Formula & Space group & System & Functional & Remark & Result \\
\hline
monoclinic ordered Sn$_{0.375}$Ge$_{0.625}$ & No. 8 & +1% biaxial strain in the (001) plane & PBEsol & - & density of states N(E) averaged over approximately E$_F$ ± 0.2 eV 0.077 states/eV per atom; strain energy per atom 1.742 meV atom⁻¹; mean biaxial stress (tension positive) 1.008 GPa \\
Zn2SeCl2 & P-3m1 & - & rVV10 & - & incompressibility 36 GPa \\
orthorhombic Ta$_5$Sc & No. 65 & - & PBEsol & - & density of states N(E) averaged over approximately E$_F$ ± 0.2 eV 1.479 states/eV per atom; G$_{VRH}$ 52.11 GPa; Young's modulus (Voigt–Reuss–Hill average) 141.3 GPa; Drude plasma energy ħω_p averaged over directions 5.211 eV; product of resistivity and electron mean free path, averaged over directions 7.073 10⁻¹⁶ Ω m²; Poisson's ratio from the Hill-averaged bulk and shear moduli 0.356 \\
tetragonal CoIrCaSi$_2$ & No. 119 & - & vdW-DF2 & - & calculated energy band gap 0.00 eV \\
orthorhombic LaBa$_3$ & No. 25 & on the lattice of Ba3Sr & r2SCAN & - & density of states N(E) averaged over approximately E$_F$ ± 0.2 eV 2.040 states/eV per atom; Drude plasma energy ħω_p averaged over directions 1.789 eV; product of resistivity and electron mean free path, averaged over directions 32.78 10⁻¹⁶ Ω m² \\
tetragonal In$_3$CuSb$_2$Te$_2$ & No. 115 & - & r2SCAN & doubtful: the gap is so narrow that the bands may be crossed or inverted & calculated energy band gap 0.08 eV \\
pyrochlore lutetium dititanate & - & at 1.5 GPa & TASK & - & calculated energy band gap 3.54 eV \\
monoclinic SnHf$_2$S$_6$ & No. 12 & - & mBEEF & doubtful: it includes the strain energy of another functional's geometry & heat of formation -1.25 eV/atom \\